First-principles data

At the r2SCAN+rVV10 level, Tl2ZnSiTe4 in #121 shows an electron effective mass of 0.49 m_e.

At the r2SCAN+rVV10 level, C7H5NO5 in P-1 shows an electron effective mass of 6.80 m_e.

At the r2SCAN+rVV10 level, Rb2KAgCl4 in Cmcm shows an electron effective mass of 0.54 m_e.

At the r2SCAN level, Lu3Mg2CrS8 in #166 shows an electron effective mass of 1.40 m_e.